At the vdW-DF3-opt1 level, AgIrS2 in R-3m (remark: doubtful: the gap is so narrow that the bands may be inverted) shows a mean electron effective mass of 0.28 m_e.

According to DFT-r2SCAN, triclinic CoSnCl5F in P1 (at 1 GPa) has a largest spin moment on one atom of 2.604 μB.

At the DFT-r2SCAN level, MgGa5 in P-62m shows a lowest optical phonon at the zone centre (negative if imaginary) of 45.73 cm⁻¹.

At the DFT-PBEsol level, orthorhombic Mg4MnRu3Al4 in Immm shows a net magnetic moment of 0.23 μB/atom.

According to DFT-r2SCAN, tetragonal Sc3Pd2Au in P4/mmm (remark: doubtful) has a resistivity from phonons at 300 K (in the basal plane) of 17.69 μΩ cm, a resistivity from phonons at 300 K (along c) of 25.34 μΩ cm, an electron-phonon coupling constant λ of 0.564 and an electrons' mean free path at 300 K of 4.710 nm.

At the Stillinger-Weber (force field) level, Hg3Zn3S2Te4 in P3m1 shows a lowest optical phonon at the zone centre (negative if imaginary) of 23.79 cm⁻¹.

At the r2SCAN+SOC level, orthorhombic AlRh in Cmmm shows a density of states within about 0.4 eV of the Fermi level of 0.313 states/eV per atom.

According to WC, monoclinic CsGeFBr2 in P2_1/m has a volume of 28.9 Å³/atom.

At the DFT-r2SCAN level, orthorhombic NbNi2 in Fmmm shows a volume of 13.0 Å³/atom.

According to PET-OMAD-S (machine-learned potential), cubic HfRu2Si in Fm-3m has a bulk modulus of 236 GPa.

At the DFT-r2SCAN level, tetragonal ordered PbGe0.2Sn0.8 in I-4m2 (at 4 GPa) shows a lattice constant a of 4.585 Å, a lattice constant c of 32.43 Å, a density of 7.713 g/cm³, a mean distance to the nearest neighbour of 2.795 Å and a mean distance from the Pb site to its 4 nearest neighbours of 2.809 Å.

According to DFT-PBEsol, hexagonal TaSiC2 in P6_3mc has a lowest optical phonon at the zone centre (negative if imaginary) of 54.52 cm⁻¹, a resistivity from phonons at 300 K (in the basal plane) of 43.67 μΩ cm, a resistivity from phonons at 300 K (along c) of 19.32 μΩ cm, an electron-phonon coupling constant λ of 0.545 and an electrons' mean free path at 300 K of 4.825 nm.

At the r2SCAN+D3(BJ) level, SnPtS3Se in Cm (+3% uniaxial strain along [001], other dimensions held) (remark: without LO-TO splitting) shows a highest zone-center phonon frequency of 326 cm-1.

According to r2SCAN+D3(BJ), rhombohedral MgNbI4 in R-3m (remark: doubtful: a missing or small moment may come from starting with too little spin, or none) has a density of states within about 0.2 eV of the Fermi level of 0.453 states/eV per atom.

According to DFT-PBEsol, cubic TiPdNiGa in F-43m has a density of states within about 0.2 eV of the Fermi level of 0.828 states/eV per atom, a mean Fermi velocity of 2.821 10⁵ m/s, a shear modulus (Hill average) of 29.61 GPa, a Young's modulus (Hill average) of 84.21 GPa, an elastic constant C11 of 188.0 GPa and an elastic constant C12 of 175.9 GPa.

At the DFT-r2SCAN level, monoclinic CsBr2 in C2/m shows a volume of 45.3 Å³/atom.

According to SevenNet-0 (machine-learned potential), cubic Y2Rh in Fm-3m has a shear modulus (Hill average) of 15.29 GPa, a Young's modulus (Hill average) of 43.02 GPa, a Poisson's ratio (Hill average) of 0.407, a longitudinal speed of sound in a polycrystal of 4.086 km/s, a transverse speed of sound in a polycrystal of 1.621 km/s and an elastic Debye temperature of 182.9 K.

According to MACE-MPA-0+D3(BJ) (machine-learned potential), Sr2AsPS6 in R3 (remark: without LO-TO splitting) has a highest zone-center phonon frequency of 541 cm-1.

According to DFT-PBEsol, trigonal SrPtWO6 in P312 (keeping the BaPtWO6 lattice) has a static dielectric constant of 17.3.

According to DFT-HSE06, Sc2O2ClBr in P4mm has a formation energy of -3.02 eV/atom.

At the r2SCAN-L level, tetragonal Ba4Hf3PbO12 in P4/mmm shows a volume of 14.8 Å³/atom.

At the MACE-MPA-0 (machine-learned potential) level, tetragonal HfRh2Pt in P4/mmm shows a shear modulus (Hill average) of 112.0 GPa, a Young's modulus (Hill average) of 287.8 GPa, an elastic constant C11 of 331.9 GPa, an elastic constant C12 of 156.3 GPa, an elastic constant C13 of 176.9 GPa and an elastic constant C33 of 320.4 GPa.

At the PET-MAD-S 1.6 (machine-learned potential) level, orthorhombic YInTe2 in Amm2 shows a shear modulus (Hill average) of 25.48 GPa, a Young's modulus (Hill average) of 64.60 GPa, a Poisson's ratio (Hill average) of 0.268, a longitudinal speed of sound in a polycrystal of 3.514 km/s, a transverse speed of sound in a polycrystal of 1.979 km/s and an elastic Debye temperature of 212.7 K.

According to DFT-HSE06, rhombohedral Ni2ZrTiO6 in R3 has a volume of 10.7 Å³/atom.